First-principles data

With SevenNet-l3i5 (machine-learned potential), we obtain for A-gadolinium sesquioxide (biaxial ε∥ = +0.5%, (0001) plane) a strain energy Es of 0.584 meV atom⁻¹ and an average of the two in-plane principal stresses (tension taken as positive) of 1.268 GPa.
Calculations on KZn2BO3Cl2 (space group R32) (-1.6% biaxial strain in the (0001) plane) with PET-OMat-S (machine-learned potential) yield a strain energy Es of 3.198 meV atom⁻¹ and an average of the two in-plane principal stresses (tension taken as positive) of -1.505 GPa.